| crystal | space group | case | method | remark | result |
|---|---|---|---|---|---|
| GaRh7 | Fm-3m | - | r2SCAN+SOC | - | DOS within ~0.2 eV of EF 1.000 states/eV per atom |
| Cs2Na2Te4Ti | C222 | - | DFT (LDA) | doubtful | me* 1.80 mₑ |
| Ge2Nb2TiY | P4mm | - | DFT-r2SCAN | - | D_calc 6.736 g/cm^3; mean distance to the closest neighbouring atom 2.777 Å; cell length a 3.893 Å; unit-cell parameter c 7.608 Å; ⟨d⟩ from the Ti site to its 13 NNs 3.179 Å |
| AuBi3Co | P2_1/m | - | HISS | - | DOS within ~0.2 eV of EF 0.309 states/eV per atom |
| K3Rh3SeTe5 | Cm | - | DFT-PBEsol | doubtful | me* 0.21 mₑ |
| CdPb5S5Se | P3m1 | +1% strain applied along the [0001] axis | DFT (LDA) | - | energy relative to the unstrained structure 0.450 meV/atom; uniaxial stress (+ tensile, − compressive) 0.605 GPa |
| Li2RbSb | R3m | - | DFT-r2SCAN | - | mh* (harmonic average over directions) 0.439 mₑ |
| Al4RhRu3 | Pmmm | - | DFT-r2SCAN | - | D_calc 8.063 g/cm^3; mean distance to the closest neighbouring atom 2.569 Å; cell length a 2.974 Å; cell length b 4.217 Å; unit-cell parameter c 8.440 Å; ⟨d⟩ from the Rh site to its 14 NNs 2.754 Å |
| Au2CsF3 | Immm | - | DFT-r2SCAN | - | lowest optical-branch frequency at the BZ center (negative for an imaginary mode) -43.63 cm-1 |
| Nb3Au2 | I4/mmm | +2.4% biaxial strain in the (001) plane, other dimensions held | DFT-PBEsol | - | DOS within ~0.2 eV of EF 0.686 states/eV per atom; energy relative to the unstrained structure 25.39 meV/atom; mean biaxial stress (tension positive) 9.227 GPa |
| Al2InN4Sc | R-3m | under 10 GPa pressure | DFT-PBEsol | doubtful: the k-mesh, or the interpolation on it, may be too coarse | Tr(κL)/3 at 300 K 18.35 W/m·K; c-axis lattice thermal conductivity at 300 K 13.23 W/m·K; mean κ_lat of the monoisotopic crystal at T = 300 K 18.37 W/m·K |
| PbS4Sr3 | Pm-3m | - | LDA (VWN) | doubtful: it includes the strain energy of another functional's geometry | ΔE_mix vs. Fm-3m PbS and Fm-3m SrS -11.62 meV/atom |
| As3HfHgLa | P2_1/m | - | MACE-MPA-0 (machine-learned potential) | - | V/N 23.6 Å^3/atom |
| Cu2CoBr4 | I-42m | - | r2SCANh | - | computed bandgap 2.09 eV |
| Al2Ga2PSb3 | Pmm2 | - | DFT-r2SCAN | - | computed bandgap 0.47 eV |
| Pt2ScZn | I4/mmm | -2.25% uniaxial deformation along [100], cell otherwise fixed | DFT-r2SCAN | without LO-TO splitting | maximum zone-center phonon frequency (no LO-TO splitting) 281 cm-1 |
| Heusler GaNi2Ti | Fm-3m | - | HSE12s | - | lowest optical-branch frequency at the BZ center (negative for an imaginary mode) 104.5 cm-1 |
| NiSiZn2 | I-4m2 | keeping the NiCu2Si lattice | vdW-DF-cx | - | DOS within ~0.2 eV of EF 0.436 states/eV per atom; average Fermi velocity 5.614 10⁵ m/s; largest atomic spin magnetic moment 0.000 μ_B |
| Pd3Ti4W | P4/mmm | - | PET-MAD-S 1.6 (machine-learned potential) | - | bulk elastic modulus 152 GPa |
| CoMn2Sn | F-43m | +2% equibiaxial strain in (111) | MS-PBEl | - | computed bandgap 0.00 eV |
| AlO3Y | Imma | - | r2SCAN+D3(BJ)-ATM | - | me* 0.77 mₑ |
| ordered Mg0.5Zn0.5Ti | P4mm | - | DFT-r2SCAN | - | D_calc 4.456 g/cm^3; mean distance to the closest neighbouring atom 2.776 Å; cell length a 2.975 Å; unit-cell parameter c 7.810 Å; average first-shell bond length around the Ti site 2.940 Å |
| Al2CaGaPt | I4mm | - | DFT-r2SCAN | - | ρ0 × λ (∥ c) 12.30 10⁻¹⁶ Ω m² |
| F6ZnZr | R-3 | - | SevenNet-l3i5 (machine-learned potential) | doubtful; without LO-TO splitting | maximum zone-center phonon frequency (no LO-TO splitting) 638 cm-1 |